Simulation summary

an O vacancy in amorphous In-Ga-Zn oxide (In:Ga:Zn = 4:2:3), 168-atom sample no. 1 by HSE06 (relaxed in HSE06) + transition-state theory with r2SCAN prefactors (remark: a learned potential made the glass; not checked against measurements) => log10 D (cm²/s) at 400 °C, E_F at the CBM, with trapping in charge state 0 -12.1
missing oxygen atom in a low-density amorphous InGaZnO4 network of 5.24 g/cm³, 168-atom sample no. 5 by HSE06 (relaxed in HSE06) + transition-state theory with r2SCAN prefactors (remark: a learned potential made the glass; not checked against measurements; the highest saddle's energy is only estimated; corrected for the glass's own relaxation) => log D (base 10, D in cm²/s) for the +2 charge state at 100 °C -28.3, log D (base 10, D in cm²/s) for the +2 charge state at 200 °C -22.3, log D (base 10, D in cm²/s) for the +2 charge state at 300 °C -18.3, log D (base 10, D in cm²/s) for the +2 charge state at 400 °C -15.6
vacant O site in amorphous In–Ga–Zn oxide (In:Ga:Zn = 1:1:2), 162-atom sample no. 4 by HSE06 (relaxed in HSE06) + transition-state theory with r2SCAN prefactors (remark: a learned potential made the glass; not checked against measurements; corrected for the glass's own relaxation) => log10 D (cm²/s) at 100 °C, E_F at the CBM, with trapping in charge state 0 -19.3, log10 D (cm²/s) at 200 °C, E_F at the CBM, with trapping in charge state 0 -15.6, log10 D (cm²/s) at 300 °C, E_F at the CBM, with trapping in charge state 0 -13.1, log10 D (cm²/s) at 400 °C, E_F at the CBM, with trapping in charge state 0 -11.4
H interstitial in amorphous Ga-Zn-O (Ga:Zn = 1:2), mean over samples by DD-PBE0 + transition-state theory with r2SCAN prefactors (remark: a learned potential made the glass; the activation energy is too high, to judge by measurements) => log10 D (cm²/s) at 100 °C, E_F at the CBM, with trapping in charge state -1 -24.4, log10 D (cm²/s) at 200 °C, E_F at the CBM, with trapping in charge state -1 -19.5, log10 D (cm²/s) at 300 °C, E_F at the CBM, with trapping in charge state -1 -16.3, log10 D (cm²/s) at 400 °C, E_F at the CBM, with trapping in charge state -1 -14.0
H interstitial in amorphous In-Zn-O (In:Zn = 1:3), 153-atom sample no. 5 by HSE06 + transition-state theory with r2SCAN prefactors (remark: a learned potential made the glass; the activation energy is too high, to judge by measurements; the highest saddle's energy is only estimated) => log D (base 10, D in cm²/s) for the +1 charge state at 100 °C -19.6, log D (base 10, D in cm²/s) for the +1 charge state at 200 °C -15.8, log D (base 10, D in cm²/s) for the +1 charge state at 300 °C -13.4, log D (base 10, D in cm²/s) for the +1 charge state at 400 °C -11.6
H interstitial in amorphous In-Zn-O (In:Zn = 5:1), 174-atom sample no. 1 by DD-PBE0 + transition-state theory with r2SCAN prefactors (remark: a learned potential made the glass; the activation energy is too high, to judge by measurements) => log D (base 10, D in cm²/s) for the +1 charge state at 100 °C -17.1, log D (base 10, D in cm²/s) for the +1 charge state at 200 °C -14.0, log D (base 10, D in cm²/s) for the +1 charge state at 300 °C -12.0, log D (base 10, D in cm²/s) for the +1 charge state at 400 °C -10.6
interstitial H in amorphous In-Ga-Zn oxide (In:Ga:Zn = 1:3:2), mean over samples by r2SCAN + transition-state theory (remark: a learned potential made the glass; the activation energy is too high, to judge by measurements) => log10 D (cm²/s) at 100 °C, E_F at the CBM, with trapping in charge state -1 -18.7, log10 D (cm²/s) at 200 °C, E_F at the CBM, with trapping in charge state -1 -15.0, log10 D (cm²/s) at 300 °C, E_F at the CBM, with trapping in charge state -1 -12.6, log10 D (cm²/s) at 400 °C, E_F at the CBM, with trapping in charge state -1 -10.9
H interstitial in amorphous Ga-Zn-O (Ga:Zn = 1:5), 150-atom sample no. 7 by HSE06 + transition-state theory with r2SCAN prefactors (remark: a learned potential made the glass; the activation energy is too high, to judge by measurements) => log D (base 10, D in cm²/s) for the +1 charge state at 100 °C -19.2, log D (base 10, D in cm²/s) for the +1 charge state at 200 °C -15.4, log D (base 10, D in cm²/s) for the +1 charge state at 300 °C -12.9, log D (base 10, D in cm²/s) for the +1 charge state at 400 °C -11.1